{"compound": "tetragonal Ge2Ru2Sr", "space_group": "I4/mmm", "method": "r2SCAN meta-GGA", "volume [Å³/atom]": 19.3}
{"compound": "Sc4HfAl2", "space_group": "R-3m", "system": "(0001) surface, 14.5 Å film", "method": "optB88-vdW", "remark": "doubtful: it includes the strain energy of another functional's geometry", "γ_surf [J/m2]": 1.30}
{"compound": "trigonal Ba3Cu4P4", "space_group": "P-3m1", "system": "Zr_Ba center (site 2 of 2), 1/9 substitution", "method": "r2SCAN meta-GGA", "unit-cell edge length a [Å]": 4.170, "cell length c [Å]": 15.97, "average of the 12 shortest interatomic distances from the doping site [Å]": 3.057, "relative change in mean atomic volume [%]": -0.209}
{"compound": "rhombohedral Ag3Cu", "space_group": "R-3m", "method": "MACE-MPA-0 (machine-learned potential)", "remark": "without LO-TO splitting", "highest Γ-point phonon frequency [cm⁻¹]": 210}
{"compound": "cubic BeO", "space_group": "Pm-3n", "system": "N_O center, 1/24 substitution", "method": "r2SCAN meta-GGA", "unit-cell edge length a [Å]": 4.648, "average of the 4 shortest interatomic distances from the doping site [Å]": 1.672, "relative change in mean atomic volume [%]": 0.394}
{"compound": "hexagonal CoMg6Sn2", "space_group": "P-62m", "method": "vdW-DF-cx", "density of states within about 0.4 eV of the Fermi energy [states/eV per atom]": 0.505}
{"compound": "NaMgSb", "space_group": "P4/nmm", "system": "(001) surface, 7.6 Å film", "method": "DFT-LDA", "E_vac − E_VBM [eV]": 3.41}
{"compound": "rhombohedral InScTe2", "space_group": "R3m", "method": "HSE12s", "remark": "doubtful: the average over energy may be far from the value at the Fermi level itself, and can even change the other way", "density of states within about 0.4 eV of the Fermi energy [states/eV per atom]": 0.176}
{"compound": "NpCu2Ge2", "space_group": "I4/mmm", "system": "(100) surface, 8.0 Å film", "method": "r2SCAN meta-GGA", "density of states within about 0.2 eV of the Fermi energy [states/eV per atom]": 0.487, "spin polarisation in the vicinity of the Fermi level [%]": 35.12, "max. atomic spin moment ms [μB]": 3.962}
{"compound": "monoclinic HfO2", "space_group": "P21/c", "system": "Rh_Hf center, 1/8 substitution", "method": "HSE06 hybrid DFT", "computed largest spacing between adjacent energy levels near the Fermi level [eV]": 2.005, "computed highest occupied to lowest unoccupied eigenvalue gap [eV]": 2.005, "total spin moment per cell [μB]": 1, "max. atomic spin moment ms [μB]": 0.542, "experimental value": "undoped HfO2 (monoclinic, P21/c): band gap = 6.0 eV (approximate)"}
{"compound": "monoclinic Mo3Nb2W6", "space_group": "C2/m", "system": "(1 1 0) surface, film thickness 13.2 Å", "method": "vdW-DF3-opt1", "computed VBM–CBM gap [eV]": 0.00}
{"compound": "tetragonal Pt4W", "space_group": "I4/m", "system": "(1 1 0) surface, film thickness 8.8 Å", "method": "r2SCAN+D3(BJ)-ATM+SOC", "WF [eV]": 5.07}